Computed values

When Sc2Pt2SbAs (Pm) is calculated with DFT-r2SCAN, the N(EF) including spin-orbit coupling is 0.002 per eV per atom. When PbAgNa2Cl6 (R3) is calculated with r²SCAN+rVV10, the N(EF) including spin-orbit coupling is 0.26 per eV per atom. We ran DFT-r2SCAN on In3Ti4Hf (P4/mmm) and found that its N(EF) including spin-orbit coupling is 0.63 per eV per atom. We ran DFT-r2SCAN on Au2V5Ti (P-4m2) and found that its N(EF) including spin-orbit coupling is 0.91 per eV per atom. When PtBaSbO6 (P312) is calculated with DFT-r2SCAN, the N(EF) including spin-orbit coupling is 0.12 per eV per atom. When V2CoNiIr2Al2 (P-4m2) is calculated with DFT-r2SCAN, the N(EF) including spin-orbit coupling is 0.52 per eV per atom and the atomisation energy per atom including spin-orbit effects is 5.44 eV per atom. We ran DFT-r2SCAN on Pt2ErSi2 (I4/mmm) and found that its N(EF) including spin-orbit coupling is 0.51 per eV per atom. When Zn6Ir (Fm-3m) is calculated with DFT-r2SCAN, the N(EF) including spin-orbit coupling is 0.30 per eV per atom and the atomisation energy per atom including spin-orbit effects is 2.33 eV per atom. We ran DFT-r2SCAN on SnIn5La6 (Immm) and found that its N(EF) including spin-orbit coupling is 0.39 per eV per atom. When Y2In5Sn (Pbam) is calculated with DFT-r2SCAN, the N(EF) including spin-orbit coupling is 0.33 per eV per atom. We ran DFT-r2SCAN on Al4W2Ca (I4/mmm) and found that its N(EF) including spin-orbit coupling is 0.50 per eV per atom and its atomisation energy per atom including spin-orbit effects is 4.71 eV per atom. We ran DFT-r2SCAN on L12 AuAg3 (Pm-3m) and found that its N(EF) including spin-orbit coupling is 0.26 per eV per atom. We ran DFT-r2SCAN on Pt3PdV2 (Pmm2) and found that its N(EF) including spin-orbit coupling is 0.52 per eV per atom. We ran DFT-r2SCAN on PtIr7 (Fm-3m) and found that its N(EF) including spin-orbit coupling is 1.02 per eV per atom and its atomisation energy per atom including spin-orbit effects is 6.18 eV per atom. We ran DFT-r2SCAN on Pd5IrV2 (Amm2) and found that its N(EF) including spin-orbit coupling is 0.74 per eV per atom. When Au3Ge (Pmm2) is calculated with DFT-r2SCAN, the N(EF) including spin-orbit coupling is 0.36 per eV per atom. We ran DFT-r2SCAN on Mg2Rh2IrZn5 (P4/mbm) and found that its N(EF) including spin-orbit coupling is 0.45 per eV per atom and its atomisation energy per atom including spin-orbit effects is 3.10 eV per atom. When TaTi2P (Cmcm) is calculated with DFT-r2SCAN, the N(EF) including spin-orbit coupling is 0.62 per eV per atom and the atomisation energy per atom including spin-orbit effects is 5.90 eV per atom. When Ti5TaC3 (C2/m) is calculated with DFT-r2SCAN, the N(EF) including spin-orbit coupling is 0.53 per eV per atom and the atomisation energy per atom including spin-orbit effects is 6.68 eV per atom. When Bi3Sc4As (Cmmm) is calculated with r²SCAN+rVV10, the N(EF) including spin-orbit coupling is 0.17 per eV per atom. We ran DFT-r2SCAN on La2Au5Ge3 (Ibam) and found that its N(EF) including spin-orbit coupling is 0.40 per eV per atom. When Au2AgMg (Pmmn) is calculated with DFT-r2SCAN, the N(EF) including spin-orbit coupling is 0.25 per eV per atom. When AlGa3Pt4Y2 (P-4m2) is calculated with DFT-r2SCAN, the N(EF) including spin-orbit coupling is 0.51 per eV per atom. When Au3Mg5 (I4/mcm) is calculated with DFT-r2SCAN, the N(EF) including spin-orbit coupling is 0.20 per eV per atom.